r2SCAN gives an added bromine atom in amorphous Ta36Si14N50 (in one cell, at the most stable site, with nearby atoms Ta 2.63, Si 2.69, N 2.70, N 2.72, N 2.80, N 2.81, Ta 2.84, Ta 2.87, N 2.88, N 2.93, Ta 3.09 Å away) (remark: a learned potential made the glass) a lowest of the three local vibrational mode (LVM) frequencies of Br in the frozen host of 158 cm^-1, an intermediate of the three vibrational eigenfrequencies of the Br atom in a static host of 194 cm^-1 and a highest of the three local vibrational mode (LVM) frequencies of Br in the frozen host of 214 cm^-1. r2SCAN predicts that an added bromine atom in amorphous Ta2N (in one cell, at the highest saddle of the easiest endless path, with nearby atoms Ta 2.53, Ta 2.59, Ta 2.61, Ta 2.64, Ta 2.72, Ta 2.78, Ta 2.84 Å away) (remark: a learned potential made the glass; no mode is imaginary here, as the unstable one also moves the host) has a lowest of the three local vibrational mode (LVM) frequencies of Br in the frozen host of 136 cm^-1, an intermediate of the three vibrational eigenfrequencies of the Br atom in a static host of 171 cm^-1 and a highest of the three local vibrational mode (LVM) frequencies of Br in the frozen host of 223 cm^-1.